Simulation summary

With RPBE, we obtain for InAs [F-43m] (under a constant hydrostatic pressure of 8 GPa, in tension along [100], other stresses relaxed, stress and strain counted from the hydrostatic state) (remark: past the first instability in r2SCAN) a true tensile stress at 20% strain of 11.8 GPa, a true tensile stress at 22.5% strain of 13.0 GPa, a true tensile stress at 25% strain of 13.7 GPa, a true tensile stress at 27.5% strain of 14.0 GPa and a true tensile stress at 30% strain of 13.7 GPa.
Calculations on an ordered alloy with W on 1 of 16 Ru sites in Ru [P63/mmc] (neutral Ru15W cell of symmetry P-6m2, in tension along [0001], other stresses relaxed) with DFT (PBEsol) yield a true tensile stress at 12.5% strain of 46.7 GPa, a true tensile stress at 12.8% strain of 46.0 GPa, a true tensile stress at 13.1% strain of 45.5 GPa, a true tensile stress at 13.8% strain of 44.7 GPa and a true tensile stress at 15% strain of 43.5 GPa.
With DFT (PBEsol), we obtain for Si3N4 [P31c] (α-Si3N4-type structure, in tension along [10-10], other stresses relaxed) a true tensile stress at 1% strain of 3.35 GPa, a true tensile stress at 2.5% strain of 8.45 GPa, a true tensile stress at 5% strain of 17.0 GPa, a true tensile stress at 7.5% strain of 25.5 GPa, a true tensile stress at 10% strain of 33.7 GPa and a true tensile stress at 12.5% strain of 41.2 GPa.
With r2SCAN meta-GGA, we obtain for Co [P63/mmc] (in tension along [10-10], other stresses relaxed) a true tensile stress at 1% strain of 2.04 GPa, a true tensile stress at 2.5% strain of 5.63 GPa, a true tensile stress at 5% strain of 11.1 GPa, a true tensile stress at 7.5% strain of 15.1 GPa and a true tensile stress at 10% strain of 18.0 GPa.
With DFT (PBEsol), we obtain for VN [Fm-3m] (in tension along [111], other stresses relaxed) (remark: in r2SCAN the structure is unstable, or nearly so, even before it's strained) a true tensile stress at 45% strain of 112.4 GPa, a true tensile stress at 47.5% strain of 113.7 GPa, a true tensile stress at 50% strain of 114.5 GPa, a true tensile stress at 52.5% strain of 114.7 GPa, a true tensile stress at 55% strain of 114.0 GPa and a true tensile stress at 57.5% strain of 112.0 GPa.
Calculations on SiO2 [P42/mnm] (rutile-type structure, in tension along [001], other stresses relaxed) with DFT (PBEsol) (remark: past the first instability in r2SCAN) yield a true tensile stress at 17.5% strain of 58.1 GPa, a true tensile stress at 20% strain of 60.5 GPa, a true tensile stress at 22.5% strain of 62.1 GPa, a true tensile stress at 25% strain of 63.0 GPa, a true tensile stress at 27.5% strain of 62.8 GPa and a true tensile stress at 30% strain of 62.2 GPa.
Calculations on Pt [Fm-3m] (in tension along [111], other stresses relaxed) with r2SCAN meta-GGA (remark: a lower, probably false magnetic state was set aside; sensitive to the electronic smearing; past the first instability in r2SCAN) yield a true tensile stress at 5% strain of 7.49 GPa, a true tensile stress at 7.5% strain of 11.4 GPa, a true tensile stress at 10% strain of 14.8 GPa, a true tensile stress at 12.5% strain of 17.7 GPa, a true tensile stress at 15% strain of 20.0 GPa and a true tensile stress at 17.5% strain of 21.6 GPa.
Calculations on ScN [Fm-3m] (in tension along [111], other stresses relaxed) with RPBE (remark: past the first instability in r2SCAN) yield a true tensile stress at 40% strain of 77.3 GPa and a true tensile stress at 42.5% strain of 76.5 GPa.
Calculations on Cu [Fm-3m] (in tension along [211], other stresses relaxed) with r2SCAN meta-GGA yield a true tensile stress at 1% strain of 1.56 GPa, a true tensile stress at 2.5% strain of 3.84 GPa, a true tensile stress at 5% strain of 7.20 GPa and a true tensile stress at 7.5% strain of 9.97 GPa.
Calculations on WS2 [P63/mmc] (2H polytype, in tension along [0001], other stresses relaxed) with r2SCAN+rVV10 yield a true tensile stress at 1% strain of 0.46 GPa, a true tensile stress at 2.5% strain of 0.96 GPa, a true tensile stress at 5% strain of 1.49 GPa, a true tensile stress at 7.5% strain of 1.75 GPa, a true tensile stress at 8.8% strain of 1.79 GPa and a true tensile stress at 10% strain of 1.81 GPa.
With RPBE, we obtain for ZrAl3 [I4/mmm] (D023 structure, in tension along [110], other stresses relaxed) a true tensile stress at 15% strain of 15.4 GPa, a true tensile stress at 17.5% strain of 15.7 GPa and a true tensile stress at 20% strain of 15.4 GPa.
Calculations on an ordered alloy with Al on 1 of 8 Ga sites in GaN [P63mc] (wurtzite structure, neutral Ga7AlN8 cell of symmetry P3m1, in tension along [0001], other stresses relaxed) with RPBE yield a true tensile stress at 1% strain of 3.14 GPa, a true tensile stress at 2.5% strain of 7.78 GPa, a true tensile stress at 5% strain of 14.9 GPa, a true tensile stress at 7.5% strain of 21.0 GPa, a true tensile stress at 10% strain of 25.5 GPa and a true tensile stress at 12.5% strain of 27.1 GPa.